Si at a Σ = 13 (314̄0)[0001] symmetric tilt GB in hexagonal close-packed Ru, substitutional at the most compressed Ru site, one solute per 0.83 nm² by r²SCAN (remark: this method missed its lab check) -> solute segregation energy, referenced to a substitutional site in bulk Ru (negative values favour segregation) -0.92 eV